Simulation summary

Formula & Space group & Method & Result \\
\hline
K2NaGaSb2 & Ibam & r2SCAN+rVV10 & electron effective mass along [100] 0.55 m_0; electron effective mass m_e* along the b direction 0.91 m_0; m_e* along c 2.0 m_0 \\
C₆H₁₈Cl₂N₁₈O₄Zn & #143 & r2SCAN+rVV10 & electron effective mass in the ab plane 6.3 m_0; m_e* along c 10 m_0 \\
OsClF₃ & #2 & r2SCAN+rVV10 & electron effective mass along a direction 9° from [100] 1.7 m_0; m_e* (19° from [111]) 7.2 m_0 \\
C10H10Cl2N2S2Zn & C2/c & r2SCAN+rVV10 & electron effective mass m* along a direction tilted 21° from the reciprocal axis a* 4.3 m_0; electron effective mass m_e* along the b direction 4.6 m_0; m_e* (6° from [10−1]) 7.8 m_0 \\
KIF₂ & #166 & DFT-r2SCAN & electron effective mass in the ab plane 1.2 m_0; m_e* along c 0.56 m_0 \\
ErVO4 & I41/amd & DFT-r2SCAN & electron effective mass in the ab plane 1.4 m_0; m_e* along c 1.0 m_0 \\
Mg₅O(OH)₈ & #164 & r2SCAN+rVV10 & electron effective mass in the ab plane 0.45 m_0; m_e* along c 0.51 m_0 \\
AgBiW₂O₈ & #82 & DFT-r2SCAN & electron effective mass in the ab plane 0.89 m_0; m_e* along c 26 m_0 \\
K₄PdAs₂S₈ & #2 & r2SCAN+rVV10 & electron effective mass m* along a direction tilted 10° from the reciprocal axis a* 0.72 m_0; electron effective mass at 10° from the c axis 3.4 m_0; effective electron mass at 6° to the b* axis 5.3 m_0 \\
NaPr2IrO6 & P21/c & DFT-r2SCAN & electron effective mass at 4° from the c axis 5.3 m_0; electron effective mass m* along a direction tilted 4° from the reciprocal axis a* 13 m_0; electron effective mass m_e* along the b direction 32 m_0 \\
RaIrF₆ & #148 & DFT-r2SCAN & electron effective mass in the ab plane 49 m_0; m_e* along c 35 m_0 \\
Ca₃PdAs₂ & #62 & DFT-r2SCAN & electron effective mass m_e* along the b direction 0.65 m_0; m_e* along c 0.67 m_0; electron effective mass along [100] 1.5 m_0 \\
CmCoH₄ & #63 & DFT-r2SCAN & m_e* along c 0.77 m_0; electron effective mass m_e* along the b direction 1.4 m_0; electron effective mass along [100] 1.8 m_0 \\
Ca₂AgGaF₈ & #65 & DFT-r2SCAN & electron effective mass along [100] 0.57 m_0; m_e* along c 0.63 m_0; electron effective mass m_e* along the b direction 0.68 m_0 \\
CaMoON₂ & #1 & DFT-r2SCAN & electron effective mass along a direction 20° from [100] 0.62 m_0; m_e* (15° from [10−1]) 1.0 m_0; effective electron mass at 18° to the b* axis 7.2 m_0 \\
Na₆InF₁₂ & #148 & DFT-r2SCAN & electron effective mass in the ab plane 4.0 m_0; m_e* along c 3.3 m_0 \\
FeV₃O₈ & #2 & r2SCAN+U & electron effective mass at 3° from the c axis 14 m_0; effective electron mass at 11° to the b* axis 27 m_0 \\
LaNiTeO6 & C2 & r2SCAN+U & m_e* (14° from [101]) 1.9 m_0; electron effective mass m_e* along the b direction 5.2 m_0; m_e* (14° from [10−1]) 7.1 m_0 \\
HfTiCo₂Bi₂ & #6 & DFT-r2SCAN & m_e* (⊥ ab) 1.6 m_0; electron effective mass m_e* along the b direction 1.7 m_0; electron effective mass along [100] 1.7 m_0 \\
BaSrTa₂O₇ & #71 & DFT-r2SCAN & electron effective mass m_e* along the b direction 0.33 m_0; electron effective mass along [100] 0.34 m_0 \\
C₁₄H₁₅N₃OS & #4 & r2SCAN+rVV10 & electron effective mass along [100] 1.7 m_0; electron effective mass m_e* along the b direction 6.8 m_0; m_e* (⊥ ab) 8.7 m_0 \\
C₁₁H₂₀N₂O₂ & #7 & r2SCAN+rVV10 & m_e* along c 4.5 m_0; electron effective mass m_e* along the b direction 6.4 m_0 \\
Li₃Er₂YSe₆ & #12 & DFT-r2SCAN & electron effective mass along [100] 0.41 m_0; electron effective mass m_e* along the b direction 0.41 m_0; m_e* (⊥ ab) 0.55 m_0 \\
CuAlSeS & #9 & DFT-r2SCAN & electron mass 24° off the ab-plane normal 0.19 m_0; electron effective mass along a direction 24° from [100] 0.21 m_0; electron effective mass m_e* along the b direction 0.21 m_0 \\